Calculated properties

Crystal & Symmetry & System & Functional & Remark & Result & measured \\
\hline
tetragonal PdMo2V3 & P4/mmm, No. 123 & - & HSE06 & doubtful: it includes the strain energy of another functional's geometry & formation energy -0.14 eV per atom & - \\
TaWMo4 & Cmmm & -3% biaxial strain in the (010) plane, other dimensions held & HSE06 & - & computed VBM–CBM gap 0.00 eV & - \\
La2AgAu3Si4 & C222 & - & PBEsol & - & longitudinal acoustic velocity (polycrystalline average) 4.584 km/s; aggregate shear-wave velocity V_S 2.519 km/s; θ_D from the mean sound velocity 313.0 K & - \\
trigonal ordered Sn0.5Ge1.5C & P3m1, No. 156 & - & HSE06 & - & second-order elastic constant C33 264.4 GPa; second-order elastic constant C44 68.08 GPa; polycrystalline Poisson's ratio ν (Hill average) 0.230; empirically estimated Vickers hardness 10.90 GPa; longitudinal acoustic velocity (polycrystalline average) 5.892 km/s; aggregate shear-wave velocity V_S 3.491 km/s & - \\
orthorhombic AlIn4P4Sb & Imm2, No. 44 & +1.5% uniaxial strain along [010] & r²SCAN & - & mean atomic volume 26.4 Å3/atom & - \\
tetragonal AlP & P42/mnm, No. 136 & - & PBEsol & - & formation energy -0.50 eV per atom & AlP (F-43m): formation enthalpy -166.5 kJ/mol (single crystal, 298 K) \\
Ga3BP4 & R3m & - & r²SCAN & - & mean atomic volume 18.1 Å3/atom & - \\
trigonal SiSbH & P3m1, No. 156 & - & r²SCAN+D3(BJ) & - & CBM effective mass 0.26 m_0 & - \\
tetragonal SnPtIrSc & I-4m2, No. 119 & - & PET-MAD-S 1.6 (machine-learned potential) & - & formation energy -0.83 eV per atom & - \\
monoclinic HgCu2SiSeTe3 & Cm, No. 8 & -1.2% uniaxial strain along [100] & PBEsol & without LO-TO splitting & maximum zone-center phonon frequency (no LO-TO splitting) 367 cm-1 & - \\
monoclinic NaAsS2 & C2/c, No. 15 & - & r²SCAN & - & hole effective mass m_h* harmonically averaged over directions 1.022 m_0 & - \\
tetragonal SnSi6C & P-42m, No. 111 & -2.4% biaxial strain in the (001) plane & r²SCAN & - & strain along the (001) plane normal 1.923 % & - \\
rhombohedral Zn4BeS4Te & R3m, No. 160 & -1.2% uniaxial strain along [11-20] & PET-MAD-S 1.6 (machine-learned potential) & - & mean atomic volume 20.1 Å3/atom & - \\
CaIn2O4 & P21/m & - & r²SCAN & - & volumetric mass density 5.608 g/cm^3; average nearest-neighbor distance 2.150 angstrom; length of lattice vector a 6.279 angstrom; unit-cell edge length b 4.299 angstrom; c-axis length 7.359 angstrom; interaxial angle β in the conventional cell 95.84 deg & - \\
Lu2ZrIn & P4/mmm & - & PBEsol & - & second-order elastic constant C13 62.56 GPa; second-order elastic constant C33 97.11 GPa; second-order elastic constant C44 70.67 GPa; polycrystalline Poisson's ratio ν (Hill average) 0.253; longitudinal acoustic velocity (polycrystalline average) 3.669 km/s; aggregate shear-wave velocity V_S 2.111 km/s & - \\
trigonal CdSnTe2 & P3m1, No. 156 & +3% biaxial strain in the (0001) plane & LDA & - & lowest zone-center optical phonon frequency (negative if imaginary) 16.12 cm-1 & - \\